HoRuGa3 [Pm-3m] by DFT-PBEsol -> bulk modulus B 126 GPa
Zr<sub>2</sub>FeNiSb<sub>2</sub> [R3m, No. 160] by DFT-r2SCAN -> bulk modulus B 139 GPa
CrFeCo<sub>4</sub>Al<sub>2</sub> [R-3m, No. 166] by DFT-r2SCAN -> bulk modulus B 207 GPa
Ta<sub>4</sub>In [R-3m, No. 166] by DFT-r2SCAN -> bulk modulus B 181 GPa
Y<sub>2</sub>Ga<sub>7</sub> [P-3m1, No. 164] by DFT-r2SCAN -> bulk modulus B 79 GPa
Ni2SbTe2 [P63/mmc] by r2SCAN+rVV10 -> bulk modulus B 54 GPa
tetragonal Al2Pd5U [I4/mmm] by DFT-r2SCAN -> bulk modulus B 149 GPa
Sc<sub>16</sub>Cu<sub>32</sub>Ga<sub>15</sub>N [Im-3m, No. 229] by DFT-PBEsol -> bulk modulus B 119 GPa
Sr<sub>2</sub>IrZn [Amm2, No. 38] by r2SCAN+rVV10 -> bulk modulus B 42 GPa
NbMn<sub>2</sub>Pd<sub>9</sub> [P4/mmm, No. 123] by DFT-r2SCAN -> bulk modulus B 174 GPa
calciotantite (CaTa<sub>4</sub>O<sub>11</sub>) by DFT-r2SCAN -> bulk modulus B 189 GPa
Sr<sub>3</sub>Ir<sub>2</sub>O<sub>9</sub> [R-3c, No. 167] by DFT-r2SCAN -> bulk modulus B 91 GPa
MgZnTeS [P3m1, No. 156] by r2SCAN+rVV10 -> bulk modulus B 54 GPa
Zn3In2S6 [P3m1] by r2SCAN+rVV10 -> bulk modulus B 68 GPa
La<sub>3</sub>Sb<sub>2</sub>S [P-3m1, No. 164] by r2SCAN+rVV10 -> bulk modulus B 65 GPa
CoPt<sub>7</sub>N<sub>16</sub> [R-3, No. 148] by DFT-r2SCAN -> bulk modulus B 305 GPa
LuAg<sub>2</sub> [I4/mmm, No. 139] by DFT-PBEsol -> bulk modulus B 97 GPa
BiAlTeO6 [P-31c] by r2SCAN+rVV10 -> bulk modulus B 159 GPa
Ho2Hg3Pb3 [Pmmm] by DFT-r2SCAN -> bulk modulus B 61 GPa
Sr<sub>2</sub>Pd<sub>4</sub>Zn<sub>5</sub> [Fmmm, No. 69] by DFT-r2SCAN -> bulk modulus B 77 GPa
Er<sub>3</sub>Cu<sub>4</sub>Ge<sub>4</sub> [Immm, No. 71] by DFT-r2SCAN -> bulk modulus B 112 GPa
Sr<sub>3</sub>Bi<sub>2</sub>O [Cmcm, No. 63] by DFT-r2SCAN -> bulk modulus B 37 GPa
uvarovite (Ca<sub>3</sub>Cr<sub>2</sub>Si<sub>3</sub>O<sub>12</sub>) by r2SCAN+U -> bulk modulus B 161 GPa [expt.: bulk modulus 162 GPa (uvarovite, garnet, single crystal, 298 K, adiabatic)]
Y2Si [Cmcm] by DFT-r2SCAN -> bulk modulus B 63 GPa